Calculated properties

With DFT-r2SCAN, we obtain for Zn₃Mg₂O₅ in Cm ((001) in-plane biaxial strain of +2.4%) a mean electron mass of 0.27 m_e.
With PW91, we obtain for Pb2HfTiO6 in Amm2 (remark: doubtful) a mean electron mass of 1.15 m_e.